Computed values

RPBE//r2SCAN+rVV10 predicts that a neutral O atom on N's site in H-covered GaN(0001)-2×2 with N adatoms (1.05 nm² cell) (remark: r2SCAN+rVV10 missed its lab check; the polar slab has an unscreened field) has a segregation energy from the sixth atomic layer to the second atomic layer (negative if favourable) of -0.54 eV and a segregation energy from the sixth atomic layer to the fourth atomic layer (negative if favourable) of -0.22 eV.